DFT results

Q: What does r²SCAN give for ScCmSe3 [Cmcm]?
A: The total magnetic moment is 0.00 μB per formula unit.

Task: estimate the r2SCAN+rVV10 result for KCmSiS4 [P2_1].
Answer: total magnetic moment 0.00 μB per formula unit

Task: estimate the r²SCAN result for Cm3AsS5Cl2 [Cc].
Answer: total magnetic moment 7 μB per formula unit and volume magnetization μ_0M 0.32 T

Task: estimate the r²SCAN result for PuCm6O12 [R-3].
Answer: total magnetic moment 44 μB per formula unit, volume magnetization μ_0M 1.78 T and P(E_F) 100 %

Q: What does r2SCAN+U give for Sr2NiCmO6 [Fm-3m]?
A: The total magnetic moment is 6 μB per formula unit and the volume magnetization μ_0M is 0.53 T.

Q: What does r²SCAN give for RbBeCmF6 [P21/m]?
A: The total magnetic moment is 0.00 μB per formula unit.

Q: What does r2SCAN+rVV10 give for RbCmS2 [P6_3/mmc]?
A: The total magnetic moment is 0.00 μB per formula unit.

Task: estimate the r2SCAN+U result for Ra3Fe2CmO9 [P-3m1].
Answer: total magnetic moment 0.00 μB per formula unit

Q: What does r²SCAN give for CmZr2F12 [C2/m]?
A: The total magnetic moment is 6 μB per formula unit, the volume magnetization μ_0M is 0.35 T and the P(E_F) is 100 %.

Task: estimate the r²SCAN result for CmPN3 [P2_1].
Answer: total magnetic moment 6 μB per formula unit, volume magnetization μ_0M 1.06 T and P(E_F) 100 %

Q: What does r²SCAN give for Eu4CmS5 [I4/mmm]?
A: The total magnetic moment is 20.88 μB per formula unit, the volume magnetization μ_0M is 0.99 T and the P(E_F) is 38 %.

Task: estimate the r²SCAN result for Cm(OH)2F [P2_1/m].
Answer: total magnetic moment 0.00 μB per formula unit